S3SeSnTi (space group P3m1, #156), Zr_Ti (next to 3 S and 3 Se), 1/6 substitution; MACE-MPA-0+D3(BJ) (machine-learned potential); substitution energy: -0.8 eV